Calculated properties

Q: What does RPBE give for Al substituting for Ru at the Σ7 (321)[-111] symmetric tilt grain boundary in CsCl-type RuAl (one antisite atom per 1.00 nm²) (remark: not checked against measurements)?
A: The energy change on moving the solute from a substitutional site in bulk RuAl to the most stable segregation site is -0.58 eV.

Task: estimate the r²SCAN result for substitutional S on Al sites at the RuAl(110)/TiN(111) interface (Ti-terminated TiN) (solute replacing Al, d = 1.5 Å from the interface plane, solute density 1/1.64 nm⁻², coincidence cell 13:21, twist 11.3°, ε(TiN) = 1.7%, -1.2%) (remark: not checked against measurements; an idealized interface, with no sites tried inside the TiN).
Answer: E_seg relative to a substitutional site in bulk RuAl (negative if bound) -1.19 eV

Q: What does GGA-PBEsol give for Ru substituting for Al at the metastable form of the coincidence interface of RuAl(110) with O-terminated α-quartz SiO2(0001) (one antisite atom per 1.26 nm², matched at 10:6 surface cells, rotated by 0°, SiO2 strained by 1.1% and -1%) (remark: not checked against measurements; an idealized interface, with no sites tried inside the SiO2; the partner has distorted; the clean interface may be only metastable; the interface was relaxed in a higher electronic state)?
A: The energy change on moving the solute from a substitutional site in bulk RuAl to the most stable segregation site is -0.82 eV.